First-principles data

crystal & symmetry & theory & result \\
\hline
NiPS & Pbcn & r²SCAN+rVV10 shifted to the HSE06 gap & refractive index at long wavelengths 3.28; electronic permittivity 10.8; refractive index at 589 nm 3.80; birefringence at long wavelengths 0.479; birefringence at 589 nm 0.479; onset of direct absorption at 1 per μm 2.24 eV \\
Ca3BiI3 & Pm-3m & r²SCAN+rVV10 shifted to the HSE06 gap & refractive index at long wavelengths 2.36; electronic permittivity 5.56; refractive index at 589 nm 2.79; onset of direct absorption at 1 per μm 2.00 eV; calculated onset above band gap 0.01 eV; onset of direct absorption at 10 per μm 2.53 eV \\